Computed values

According to PBEsol, Si diffusion along the Σ11 (113)[1-10] symmetric tilt grain boundary in fcc Ir (remark: the same calculation in r2SCAN missed its lab check) has an E_m of the Si–vacancy complex on Ir sites, ∥ [1-10] of 1.59 eV and an E_m of the Si–vacancy complex on Ir sites, ∥ [33-2] of 2.12 eV.